an isolated pair of neutral H and Cs atoms, lowest electronic state found, relative to the separate atoms by scalar-relativistic PBE0 (remark: not checked against measurements) → interaction energy ΔE$_{int}$ at 0.25 Å 735.9 eV, interaction energy ΔE$_{int}$ at 0.3 Å 497.0 eV, interaction energy ΔE$_{int}$ at 0.35 Å 348.4 eV, interaction energy ΔE$_{int}$ at 0.4 Å 253.6 eV, interaction energy ΔE$_{int}$ at 0.45 Å 190.8 eV, interaction energy ΔE$_{int}$ at 0.5 Å 147.0 eV
sodium–silver neutral-atom pair in isolation, ΔE = E$_{pair}$ − ΣE_atom, lowest electronic state identified by scalar-relativistic ωB97M-V (remark: not checked against measurements) → interaction energy ΔE$_{int}$ at 0.2 Å 9482.2 eV, interaction energy ΔE$_{int}$ at 0.25 Å 5824.1 eV, interaction energy ΔE$_{int}$ at 0.3 Å 3817.1 eV, interaction energy ΔE$_{int}$ at 0.35 Å 2649.0 eV, interaction energy ΔE$_{int}$ at 0.4 Å 1907.2 eV, interaction energy ΔE$_{int}$ at 0.45 Å 1382.5 eV
calcium–manganese neutral-atom pair in isolation, ΔE = E$_{pair}$ − ΣE_atom, lowest electronic state identified by scalar-relativistic LDA (remark: not checked against measurements) → interaction energy ΔE$_{int}$ at 1.1 Å 37.80 eV, interaction energy ΔE$_{int}$ at 1.2 Å 22.88 eV, interaction energy ΔE$_{int}$ at 1.3 Å 13.47 eV, interaction energy ΔE$_{int}$ at 1.4 Å 7.732 eV, interaction energy ΔE$_{int}$ at 1.5 Å 4.303 eV, interaction energy ΔE$_{int}$ at 1.6 Å 2.115 eV
an isolated pair of neutral Sr and Zr atoms, lowest electronic state found, relative to the separate atoms by scalar-relativistic r2SCAN (remark: not checked against measurements; r2SCAN's free Zr atom has a configuration that isn't the lowest in CCSD(T)) → interaction energy ΔE$_{int}$ at 1.8 Å 7.965 eV, interaction energy ΔE$_{int}$ at 2 Å 3.447 eV, interaction energy ΔE$_{int}$ at 2.2 Å 1.172 eV, interaction energy ΔE$_{int}$ at 2.4 Å 0.081 eV, interaction energy ΔE$_{int}$ at 2.6 Å -0.474 eV
aluminum–gold neutral-atom pair in isolation, ΔE = E$_{pair}$ − ΣE_atom, lowest electronic state identified by scalar-relativistic LDA (remark: not checked against measurements) → interaction energy ΔE$_{int}$ at 0.25 Å 9617.9 eV, interaction energy ΔE$_{int}$ at 0.3 Å 6159.2 eV, interaction energy ΔE$_{int}$ at 0.35 Å 4145.1 eV, interaction energy ΔE$_{int}$ at 0.4 Å 2891.3 eV, interaction energy ΔE$_{int}$ at 0.45 Å 2061.0 eV, interaction energy ΔE$_{int}$ at 0.5 Å 1493.9 eV
helium–lead neutral-atom pair in isolation, ΔE = E$_{pair}$ − ΣE_atom, lowest electronic state identified by scalar-relativistic PBE0 (remark: not checked against measurements) → interaction energy ΔE$_{int}$ at 0.35 Å 764.1 eV, interaction energy ΔE$_{int}$ at 0.4 Å 542.0 eV, interaction energy ΔE$_{int}$ at 0.45 Å 393.0 eV, interaction energy ΔE$_{int}$ at 0.5 Å 291.1 eV
sulfur–tin neutral-atom pair in isolation, ΔE = E$_{pair}$ − ΣE_atom, lowest electronic state identified by scalar-relativistic PBE0 (remark: not checked against measurements) → interaction energy ΔE$_{int}$ at 2 Å -4.313 eV
silicon–silver neutral-atom pair in isolation, ΔE = E$_{pair}$ − ΣE_atom, lowest electronic state identified by scalar-relativistic r2SCAN (remark: not checked against measurements) → interaction energy ΔE$_{int}$ at 0.5 Å 1226.9 eV, interaction energy ΔE$_{int}$ at 0.6 Å 703.2 eV, interaction energy ΔE$_{int}$ at 0.7 Å 430.3 eV, interaction energy ΔE$_{int}$ at 0.8 Å 271.9 eV, interaction energy ΔE$_{int}$ at 0.9 Å 166.5 eV, interaction energy ΔE$_{int}$ at 1 Å 101.5 eV